Calculated properties

1. monoclinic ZrO2(-111) hydroxylated to 4.5 bridged OH groups/nm², surface Zr atom (bonded to 6 O, and to N of the adsorbate; 1.5 Å below the adsorbate-free surface's top heavy atom; one of 2 alike) beside intact adsorbed Sn(NMe2)4, adsorption density 0.75 nm⁻²: r²SCAN ΔSCF on r²SCAN+rVV10 geometries (remark: its lab check passed, but had no case like this; a bond of the surface opens; less sure for a transition metal in a compound) initial-state part of the Zr 3d5/2 shift (relative to the substrate's own line) -0.07 eV